DFT results

compound  system  method  remark  effective barrier for the overall process, ZPE not included [eV]
indiffusion of atomic fluorine at the aluminum/rhodium-terminated RhAl(110) surface  the most weakly bound atom of an adsorbed layer of 10.6 F atoms/nm² (8 per cell), with the others left on the surface, from its most stable site on the surface to that 2.15 to 4.3 Å deep  r2SCAN+rVV10 on rescaled rev-vdW-DF2 geometries  not checked against measurements; the layer reconstructs the surface, and other reconstructions may be lower; metastable, as a structure with another adatom moved lies lower  4.63
inward migration of chlorine at the aluminum-terminated θ-CuAl2(001) surface  chlorine at 1.4 atoms per nm², moving from its lowest energy minimum at depths up to 2.15 Å to its lowest at depths of 2.15 to 5 Å  r2SCAN+rVV10 on rescaled rev-vdW-DF2 geometries  not checked against measurements  0.67